First-principles data

| formula | space group | method | formation energy [eV/atom] |
|---|---|---|---|
| HfFe4Ag | F-43m | r²SCAN | 0.00 |
| Pt6La5 | Cmmm, No. 65 | r²SCAN | -1.23 |
| TlNaKF5 | C2/c, No. 15 | r²SCAN | -2.51 |
| Sr3SbAs2 | P-62m | r2SCAN+rVV10 | -1.23 |